Computed values

We ran DFT-HSE06 on the (001) YAgS2 surface (P-421m) (slab thickness = 12.2 Å) and found that its average nearest-neighbor distance is 2.610 Å, its slab thickness between the outermost nuclei is 10.44 Å and its shortest nearest-neighbor distance is 2.569 Å. When a (100)-oriented film of CaInN (ca. 11 Å thick, in the ordered crystal's own setting, outermost In sites occupied by Hg) is calculated with DFT-PBEsol, the average nearest-neighbor distance is 2.142 Å, the thickness between the outermost atoms is 8.893 Å and the substituent–host nearest-neighbor distance in the film is 2.045 Å. When the (010) surface of Y6RhZn5 (Cmmm) (7.4 Å film) is calculated with DFT-r2SCAN, the average nearest-neighbor distance is 2.987 Å, the slab thickness between the outermost nuclei is 5.066 Å and the shortest nearest-neighbor distance is 2.967 Å. When the (10-10) ZrPdSi surface (P-62m) (slab thickness = 11.4 Å) is calculated with DFT-r2SCAN, the average nearest-neighbor distance is 2.574 Å, the slab thickness between the outermost nuclei is 10.37 Å and the shortest nearest-neighbor distance is 2.472 Å. When the (110) Mg3RhAg2 surface (P4/mmm) (slab thickness = 11.2 Å) is calculated with DFT-r2SCAN, the average nearest-neighbor distance is 2.736 Å, the slab thickness between the outermost nuclei is 9.062 Å and the shortest nearest-neighbor distance is 2.595 Å. We ran DFT-PBEsol on the (110) ordered YTe0.5Se0.5 surface (P4mm) (slab thickness = 14.5 Å) and found that its average nearest-neighbor distance is 2.868 Å, its slab thickness between the outermost nuclei is 12.51 Å and its shortest nearest-neighbor distance is 2.726 Å. When the (10-10) MnCo surface (P-3m1) (slab thickness = 6.3 Å) is calculated with DFT-PBEsol (remark: doubtful), the average nearest-neighbor distance is 2.371 Å, the slab thickness between the outermost nuclei is 4.884 Å and the shortest nearest-neighbor distance is 2.331 Å. We ran DFT-PBEsol on the (101) Hf5NbFe4 surface (P4/mmm) (slab thickness = 9.2 Å) (remark: doubtful) and found that its average nearest-neighbor distance is 2.613 Å and its slab thickness between the outermost nuclei is 8.453 Å.